{"compound": "tetragonal K5NaO2Se", "space_group": "P4/mmm, No. 123", "method": "r2SCAN+rVV10", "closest Na–O contact distance [Å]": 2.16, "closest K–O contact distance [Å]": 2.63, "closest K–Se contact distance [Å]": 3.40}
{"compound": "cubic Ti4Sb3", "space_group": "I-43d, No. 220", "method": "r2SCAN meta-GGA", "elastic shear modulus [GPa]": 62.8, "modulus of elasticity [GPa]": 158, "transverse contraction ratio": 0.26, "volumetric mass density [g/cm3]": 6.73, "bulk modulus −V(∂P/∂V) [GPa]": 109, "A^U": 0.12}
{"compound": "orthorhombic Ta3W2Mo3", "space_group": "Pmmm, No. 47", "method": "r2SCAN meta-GGA", "density of states at the Fermi energy including spin-orbit interaction [per eV per atom]": 0.45}
{"compound": "rhombohedral K2TlBiI6", "space_group": "R3, No. 146", "method": "r2SCAN+rVV10", "K 3p orbital occupancy per atom": 6.0, "DOS-weighted average of E − E_VBM over occupied K 3p states [eV]": -13.31, "Tl 6s orbital occupancy per atom": 1.9, "DOS-weighted average of E − E_VBM over occupied Tl 6s states [eV]": -4.22, "Tl 6p orbital occupancy per atom": 1.0, "Bi 6s orbital occupancy per atom": 2.0}